Calculated properties

Within r2SCAN+U, monoclinic calcium iron fluoride CaFeF5 (C2/c) is found to have a gap slope with pressure of -5.3 meV/GPa, a calculated gap slope with log volume of 0.41 eV, a calculated least direct gap slope with log volume of 0.42 eV, a log moment slope with log volume of 0.02 and a hydrostatic bulk modulus of 78.2 GPa.
Within DFT-r2SCAN, monoclinic magnesium aluminum oxide MgAl6O10 (Cm) is found to have a gap slope with pressure of 21.8 meV/GPa, a calculated gap slope with log volume of -4.47 eV and a hydrostatic bulk modulus of 205 GPa.